Simulation summary

r²SCAN+rVV10 run on Bi₂MgCaSr (Cmc2₁) (remark: without LO-TO splitting) finished: highest optical phonon frequency at Γ = 249 cm⁻¹
r²SCAN+rVV10 and r²SCAN run on SnNaP (P6₃mc) finished: largest longitudinal component of the piezoelectric stress tensor in any direction = 0.34 C m⁻², maximum longitudinal piezoelectric strain constant = 7.7 pC/N, largest shear piezoelectric strain coefficient = 16.9 pC/N, absolute value of the hydrostatic piezoelectric modulus dh = 5.9 pC/N, longitudinal g_max = 64.5 mV m/N, largest electromechanical coupling k_t² = 1.7 %
DFT (r2SCAN) run on IrYSi (Pnma) finished: Si rms displacement from equilibrium along a, ⟨u_a²⟩^(1/2), at 298 K = 0.067 angstrom, root mean square displacement (RMSD) of Si along the crystallographic b axis at 298 K = 0.065 angstrom, r.m.s. amplitude of thermal vibration of Si along the c-axis at T = 298 K = 0.084 angstrom
DFT (r2SCAN) run on KSn₄P₃O₁₂ (R3c) (remark: signs depend on the cell's orientation) finished: lattice contribution to the linear electro-optic coefficient r13 = 1.01 pm/V, lattice contribution to the linear electro-optic coefficient r51 = 0.48 pm/V, lattice contribution to the linear electro-optic coefficient r33 = 0.29 pm/V, lattice contribution to the linear electro-optic coefficient r22 = -0.08 pm/V